Q: What does LAK on r²SCAN geometries give for an O atom (bonded to 1 In and 2 Ga; to 1 In, 2 Ga and 1 Zn without the defect; 2.53 Å from the defect) at an O vacancy holding one H (charge +1; as H on metal; the missing O was bonded to 1 In, 1 Ga and 1 Zn; nearest metals Zn at 1.9 Å, Ga at 2.0 Å, In at 2.2 Å, Ga at 2.6 Å and Ga at 2.9 Å) in amorphous InGaZnO$_4$ (remark: such values missed their lab check; a learned potential made the glass)?
A: The quadrupole coupling C_Q of ¹⁷O is 4.66 MHz.